* Au4 Sc1 V1 [No. 123]: PBEsol+DMFT maximum dynamically screened moment of a d shell in the paramagnetic state 2.384 Bohr magnetons, instantaneous d-shell moment (maximum over sites) 2.858 Bohr magnetons
* F1 Fe1 Se1 [No. 156]: r²SCAN+rVV10 total magnetic moment per atom 1.21 Bohr magnetons per atom
* Pt3Ag5 [R-3m], Cd substituting for Ag (site 1 of 3), 1 in 20: hybrid DFT (HSE06) average DOS within approximately ±0.4 eV of the Fermi level 0.303 states/eV per atom
* A15 Mo<sub>3</sub>Si: DFT (r2SCAN) cell length a 4.883 angstrom; vs measured: a = 4.898 Å (A15)
* Ca2 Cu3 Ge1(10-10) slab [No. 194], 9.2 Å slab: DFT (r2SCAN) average DOS within approximately ±0.2 eV of the Fermi level 0.465 states/eV per atom
* H2CoO2 [P-3m1], sheet, 1 layer: DFT (r2SCAN) total magnetic moment per atom 0.60 Bohr magnetons per atom
* Ca1 Se3 Sn2(010) slab [No. 12], 6.3 Å slab: DFT (LDA) theoretical bandgap energy 0.00 eV
* Br4 Cl1 I3 [No. 44]: rev-vdW-DF2 ΔH<sub>f</sub> -0.40 eV/atom